DFT results

tetragonal (P42/nmc) ZrO2 doped with 6.25 at.% Ge (cation basis), 0% biaxial strain relative to the polar phase's (001) plane, lowest-energy orientation for this phase, one Zr30Ge2O64 SQS cell by GGA-PBEsol (remark: not checked against measurements) => mean electronic dielectric constant 5.45
a-In-W-Zn-O with an In:W:Zn atomic ratio of 3:1:2 by r2SCAN meta-GGA (remark: a learned potential made the glass; not checked against measurements) => average coordination number around O atoms 3.24
La2PI2 (space group P-3m1), r2SCAN structure by r²SCAN + Boltzmann transport with a constant mean free path (remark: this method missed its lab check; without dispersion, so weakly bound layers or chains may lie too far apart; so anisotropic that a polycrystal's value can lie far from the mean; numerically unsure, as it hardly conducts in one direction) => single-band carrier concentration at 295 K from the absolute value of the mean RH 0.892 ×10²² cm⁻³
SiF3I adsorbed on NiSi(111) exposing both Ni and Si atoms by r²SCAN+rVV10//rev-vdW-DF2 (remark: the same calculation in rev-vdW-DF2 missed its lab check) => E_ads (negative if bound) -0.44 eV, ΔE_form (ref. HF(g), SiH4(g), HI(g), H2(g)) -5.17 eV
the gas-phase oxidative addition Rh(EtCp)(CO) + SiH4 → RhH(EtCp)(SiH3)(CO) by ωB97X-D3(BJ) => ΔS of reaction at 1 bar and 298 K -158.7 J/(mol K), zero-point energy correction to the reaction enthalpy 12.5 kJ mol⁻¹
AlRu (space group Pm-3m), nitrogen in an interstitial position by LAK + defect scattering theory (remark: not checked against measurements) => residual resistivity per atomic percent in the dilute limit 3.79 μΩ cm per at.%
amorphous In-Ga-Zn oxide (In:Ga:Zn = 1:3:6), O atom (of those within 4 Å) whose 1s level changes most at an O vacancy (charge +2) by r2SCAN meta-GGA (remark: such values missed their lab check; a learned potential made the glass; some sites aren't minima in HSE06; some sites include a lasting rearrangement of the glass) => mean abs(C_Q) of ¹⁷O over 17 sites 3.82 MHz, smallest magnitude of C_Q = e²qQ/h for ¹⁷O among 17 sites 1.52 MHz, upper end of the range of ¹⁷O C_Q magnitudes across 17 sites 6.26 MHz, site-to-site variation in the absolute ¹⁷O quadrupole coupling constant C_Q (1σ, 17 sites) 1.38 MHz, mean absolute nuclear quadrupole coupling constant C_Q of oxygen-17 across the 3 sites bonded to 2 gallium and 1 zinc neighbours 4.91 MHz, size of the quadrupole coupling C_Q of ¹⁷O (mean over the 3 sites where it's bonded to 1 In, 1 Ga and 1 Zn) 5.01 MHz
OH-terminated α-cristobalite SiO2(101) bearing 4.9 single Si–OH groups per square nanometer, Zr atom (in C7H13N2Zr; bonded to 2 N and 5 C, and to O of the surface) of the adsorbed product of the step O-Zr(C5H5)(NMe2)2* + NH3 → O-Zr(C5H5)(NH2)(NMe2)* + HNMe2 (earlier: ZrCp(NMe2)3 binds at O-H and loses NMe2 as HNMe2), adsorbed at an areal density of 0.61/nm² by PBEsol ΔSCF on r²SCAN+rVV10 geometries (remark: its lab check passed, but had no case like this; its calibration, in a metal, may not carry over; the product may have lower forms; less sure for a transition metal in a compound) => BE(Zr 3d5/2) relative to E_vac of the surface prior to adsorption (single-line experimental calibration) 186.22 eV
amorphous indium gallium zinc oxide with an atomic ratio of In:Ga:Zn = 1:4:1, In atom (neighbours O at 2.10, 2.18, 2.32 and 2.35 Å; H at 2.04 Å; nearest metal Ga at 2.95 Å; 1.84 Å from the defect) at an O vacancy holding one H (charge 0; as H on metal; the missing O was bonded to 1 In, 1 Ga and 1 Zn; nearest metals Ga at 1.7 Å, In at 1.8 Å, Zn at 2.1 Å, Ga at 3.5 Å and Zn at 3.6 Å) by r2SCAN meta-GGA (remark: not checked against measurements; a learned potential made the glass; it may ionize in a larger cell; this method's Ga and In couplings were 30 to 70% too small in two measured radicals; the isotropic part lacks core polarization; this form is never the stable one in HSE06) => ¹¹⁵In isotropic hyperfine coupling constant 1721 MHz, ¹¹⁵In HFCC (smallest-magnitude principal component) 1663 MHz, ¹¹⁵In hyperfine interaction along the principal axis of second-strongest coupling 1674 MHz, principal hyperfine parameter Aii of ¹¹⁵In (largest in magnitude) 1825 MHz
amorphous indium gallium zinc oxide with an atomic ratio of In:Ga:Zn = 2:1:3, Zn atom (bonded to 3 O at 1.85 to 2.09 Å), pristine, quenched model 1 by r²SCAN with semicore states (remark: such values missed their lab check; a learned potential made the glass; the sign means little, as η is near 1) => QCC C_Q for Zn-67 47.7 MHz
SnO2 (tetragonal, P42/mnm) with 2.08% Sb occupancy of the Sn site (5.7×10²⁰ cm⁻³), periodic charge-neutral doping, pristine r2SCAN lattice constants, SOC not included by TASK on r²SCAN geometries (remark: the same calculation in HSE06 missed its lab check) => calculated shift in band-gap energy when the undoped host is given as many electrons, balanced by a uniform positive background charge -0.010 eV, absorption-edge blueshift for the pristine host with as many added electrons and a uniform compensating background 0.949 eV, optical effective mass of the undoped host with the same number of electrons added in a jellium background 0.357 m0, unscreened ħω_p (undoped host, same electron count, jellium background) 1.49 eV
hydrogenated a-Si containing 10 atomic percent hydrogen (represented by H12Si108), one NH3 molecule, bottleneck of one supercell, 17-atom Si ring, centered 0.81 Å from the nearest atom of the pristine host, shortest guest–host distance 1.64 Å for H···H by r²SCAN+rVV10 (remark: a learned potential made the glass; for the intact gas, which may also react with the glass) => jump length across the barrier 5.6 Å, maximum net host-atom displacement Δr_max for the jump 0.2 Å, activation energy for that single hop out of the shallower well (coarser computational settings) 1.17 eV, ΔE‡ for that one hop from the deeper to the shallower site (coarser settings) 1.28 eV
Ta5N6 (space group P63/mcm), crystal structure from r2SCAN by HSE06 + Boltzmann transport with a constant mean free path (remark: the same calculation in r2SCAN missed its lab check; a component's sign depends on the scattering that is assumed) => 295 K ordinary Hall coeff. (low field, B along a, − for electrons, + for holes) -6.80 ×10⁻¹⁰ m³/C, weak-field ordinary Hall constant at 295 K for a c-axis field (positive if hole-like) 2.81 ×10⁻¹⁰ m³/C, ordinary ⟨RH⟩ (295 K, B → 0, orientation average) -3.60 ×10⁻¹⁰ m³/C
F-loss channel forming PBr2⁻ in DEA to gaseous PFBr2 by PBE0-D3(BJ)//ωB97X-D3(BJ) (remark: not checked against measurements) => thermochemical reaction threshold ΔE(0 K) 3.02 eV
amorphous indium gallium zinc oxide with an atomic ratio of In:Ga:Zn = 5:1:3, In atom (bonded to 6 O at 2.13 to 2.47 Å), pristine, quenched model 4 by HSE06 on r²SCAN geometries (remark: such values missed their lab check, which had only other elements; a learned potential made the glass) => ¹¹⁵In quadrupole coupling C_Q (eQV_zz/h) 241 MHz
isolated neutral Be–Ru atom pair, spin-polarized (unrestricted), lowest state found by scalar-relativistic r²SCAN (remark: spin-contaminated, so the true ground state's may differ) => 2M_S at R = 1.5 Å 2, 2M_S at R = 1.6 Å 2, 2M_S at R = 1.8 Å 2
clean W(110), HfCl4 adsorbed on a full inhibitor layer of butylphosphonic acid (bound by BuPO3H2 → PC4H10O3* + ½ H2; 5.4 per nm²), 1.48 nm² surface unit cell, gas-phase pressure of 10 Pa by transition-state theory on r²SCAN+rVV10 (remark: not checked against measurements; the reference layer relaxed to a lower form; with estimated vibrations) => log10 of the fractional coverage of physisorbed or chemisorbed intact molecules in equilibrium with the gas at 250 °C, not counting reactions -9.1
transition state in the aqueous oxidation of the Ge-Ge bond of GeH(GeH3)2-GeH3 (a cluster model of germanium) by H2O2, 3 further explicit waters, etchant at 1 mol/L, one-step oxidation; at this point: 2 Ge-O bonds form, Ge-Ge breaks, O-O breaks and 4 H transfers by ωB97M-V/SMD//B3LYP-D4 (remark: probably too high, as this functional overestimates saddles with a long O-O bond) => Ge–Ge(leaving group) Wiberg bond index 0.65, intrinsic atomic orbital partial charge on the central germanium atom 0.14 e, partial charge on the leaving germanium from intrinsic atomic orbital analysis 0.41 e, Ge-O Wiberg bond order (forming bond) 0.25
single Li atom on freestanding monolayer 1H-WS2 with one W and its six coordinating S atoms removed by r²SCAN+rVV10 (remark: not checked against measurements; the empty opening is metastable; leaving the opening costs more) => cross-layer diffusion barrier starting at the landing site 0.02 eV
amorphous form of In2O3, O atom (bonded to 3 In at 2.06 to 2.16 Å), pristine, quenched model 4 by HSE06 on r²SCAN geometries (remark: such values missed their lab check; a learned potential made the glass) => ¹⁷O quadrupolar coupling constant C_Q 4.64 MHz
aqueous cleavage of the B-O bond of [BF3-OH]⁻ by HF with H3O⁺, with 3 extra waters treated explicitly, 1 mol L⁻¹ preassembled etchant, direct pathway involving no adduct by ωB97M-V/C-PCM//B3LYP-D4 (remark: this method missed its lab check) => maximum Gibbs energy rise from the reactants or any minimum to a later transition state at 25 °C 63.5 kJ mol⁻¹, log10 of the pseudo-first-order Eyring rate constant per bond in s⁻¹ at 25 °C and 1 mol/L preassociated etchant 1.7
beta-Ga2O3, substitutional tungsten impurity at the gallium site, lowest-energy structure taken separately for each charge by r2SCAN meta-GGA (remark: not checked against measurements) => relaxation volume for q = +1, EF at the VBM 5.5 Å³, defect relaxation volume in charge state +1 at EF = E_CBM 12.7 Å³
polar o-HfO2 co-doped with cation-site V (6.25%) and anion-site N (3.12%), fully relaxed at zero stress, one Hf30V2O62N2 special quasirandom structure, uniform switching path that exchanges the polar and spacer layers by GGA-PBEsol (remark: the same calculation in r2SCAN+rVV10 missed its lab check; real films switch at far lower fields) => intrinsic Ec from the steepest slope of the path (forward) 10.9 MV/cm, intrinsic coercive field for backward switching, from the steepest slope of the energy path 9.8 MV/cm
CCCCC(a) → CCCC(a) + C(a) on RuSi(110) (CsCl prototype, Ru/Si termination) by harmonic transition-state theory on RPBE//rev-vdW-DF2 => lg(k_fwd/s⁻¹) at 200 °C -9.2, lg(k_fwd/s⁻¹) at 300 °C -5.4, lg(k_fwd/s⁻¹) at 400 °C -2.8